Calculated properties

chalcopyrite CdSiAs2, light: sun, lifetime: 1, gap: HSE06, bands: semilocal | AMSET (on r2SCAN's bands) | electron mobility μn in the solar cell 2407.5 cm2/V·s | hole drift mobility in the PV cell 357.8 cm2/V·s